Calculated properties

* the gas-phase dissociative ionization e⁻ + CHCl2Br → CCl2Br⁺ + H + 2 e⁻: ωB97M-V//ωB97X-D3(BJ) thermodynamic threshold (T = 0 K) 11.86 eV
* the gas-phase dissociative electron attachment e⁻ + WO2H2 → W(O)H2⁻ + O: ωB97M-V//ωB97X-D3(BJ) (remark: not checked against measurements; a ground state's spin is unsure) thermodynamic threshold (T = 0 K) 5.98 eV
* electron-attachment-induced cleavage of vapor-phase SnH$_3$(NH$_2$) into neutral SnH$_2$(NH$_2$) and the atomic hydrogen anion: r2SCAN-D4//ωB97X-D3(BJ) (remark: not checked against measurements) thermodynamic threshold (T = 0 K) 2.24 eV
* reaction AuI$_2$(g) + e⁻ → AuI⁻(g) + I(g): r2SCAN-D4//ωB97X-D3(BJ) (remark: not checked against measurements) thermodynamic threshold (T = 0 K) 0.11 eV
* gas-phase dissociative ionization e⁻ + AlMe(OtBu) → Al(OtBu)⁺ + CH3 + 2 e⁻: r2SCAN-D4//ωB97X-D3(BJ) (remark: not checked against measurements) thermodynamic threshold (T = 0 K) 9.72 eV
* the gas-phase dissociative ionization e⁻ + SiMe2(SH) → SiMe(SH) + CH3⁺ + 2 e⁻: ωB97M-V//ωB97X-D3(BJ) (remark: not checked against measurements) thermodynamic threshold (T = 0 K) 11.85 eV
* the gas-phase dissociative ionization e⁻ + AlMe2(dmp) → AlMe(dmp) + CH3⁺ + 2 e⁻, dmp: 3-dimethylaminopropyl: B2GP-PLYP-D3(BJ)//ωB97X-D3(BJ) (remark: not checked against measurements) thermodynamic threshold (T = 0 K) 13.37 eV
* gas-phase dissociative ionization e⁻ + BCl(NMe2)2 → B(NMe2)2⁺ + Cl + 2 e⁻: ωB97M-V//ωB97X-D3(BJ) (remark: not checked against measurements) thermodynamic threshold (T = 0 K) 10.13 eV
* the gas-phase dissociative ionization e⁻ + PCl2(NEtMe) → PCl(NEtMe)⁺ + Cl + 2 e⁻: PBE0-D3(BJ)//ωB97X-D3(BJ) (remark: not checked against measurements) thermodynamic threshold (T = 0 K) 10.08 eV
* electron-attachment-induced CO loss from gas-phase Ni(CO)$_3$ giving Ni(CO)$_2$⁻: PBE0-D3(BJ)//ωB97X-D3(BJ) (remark: not checked against measurements; the double hybrid and the other functionals disagree) thermodynamic threshold (T = 0 K) 0.78 eV
* the gas-phase dissociative ionization e⁻ + RhCp(CO)(PH3) → RhCp(CO)⁺ + PH3 + 2 e⁻: r2SCAN-D4//ωB97X-D3(BJ) (remark: not checked against measurements) thermodynamic threshold (T = 0 K) 8.95 eV
* the gas-phase dissociative electron attachment e⁻ + TeH(NHMe) → Te(NHMe)⁻ + H: PBE0-D3(BJ)//ωB97X-D3(BJ) (remark: not checked against measurements) thermodynamic threshold (T = 0 K) 0.97 eV
* reaction AlCl2(SH)(g) + e⁻ → AlCl(SH)(g) + Cl⁻(g): ωB97M-V//ωB97X-D3(BJ) (remark: not checked against measurements) thermodynamic threshold (T = 0 K) 1.45 eV
* the gas-phase dissociative electron attachment e⁻ + GaMe3(AsH3) → GaMe2(AsH3)⁻ + CH3: ωB97M-V//ωB97X-D3(BJ) (remark: not checked against measurements) thermodynamic threshold (T = 0 K) 2.34 eV
* electron-attachment-induced H$_2$O loss from gas-phase W(CO)$_4$(OH$_2$) giving W(CO)$_4$⁻: r2SCAN-D4//ωB97X-D3(BJ) (remark: not checked against measurements) thermodynamic threshold (T = 0 K) -0.98 eV
* gas-phase dissociative electron attachment e⁻ + GeEt3Cl → GeEt2Cl + C2H5⁻: r2SCAN-D4//ωB97X-D3(BJ) (remark: not checked against measurements) thermodynamic threshold (T = 0 K) 3.37 eV